Computed values

Formula, Symmetry, Functional, Enthalpy of formation [eV/atom]
D03 TbMg3, -, r²SCAN, -0.11
monoclinic CaPbGeO5, C2/c, r²SCAN, -1.94